| formula | system | theory | minimum N-Ru distance [Å] | Bader charge qB of the N impurity [e] | grain boundary expansion relative to the clean boundary, measured along the boundary normal [Å] |
|---|---|---|---|---|---|
| N at the (11-22)[1-100] symmetric tilt grain boundary in hcp Ru | interstitial solute, areal density 1.06 nm⁻² | DFT-r2SCAN | 1.90 | -1.07 | 0.05 |